Computed values

the reaction Ru(C2H5)(CO)2* → Ru(CO)2* + C2H5* on Ru(10-15) by rev-vdW-DF2 (remark: this method missed its lab check) → transition-state energy relative to the adsorbed reactant 0.23 eV
Mo(110): cyclo[CH2CH2CH2CH2CHCH]* → cyclo[CH2CH2CH2CHCHCH]* + H* by r2SCAN+rVV10//rev-vdW-DF2 (remark: the same calculation in rev-vdW-DF2 missed its lab check) → transition-state energy relative to the adsorbed reactant 0.24 eV, apparent activation energy relative to the gas-phase reactant -1.77 eV